Computed values

compound; symmetry; expt.; functional; result
AlSbO4; P-421m; -; r2SCAN; "density 5.76 g/cm³; energy above competing phases -106 meV/atom; cohesive energy 5.23 eV/atom"
CoF3; I41/amd; CoF3 (phase not stated): density 3.88 g/cm³ (hexagonal crystals); r2SCAN+U; density 2.95 g/cm³